First-principles data

cubic perovskite barium metasilicate (Pm-3m, no. 221) by DFT-LDA → calculated band gap 1.99 eV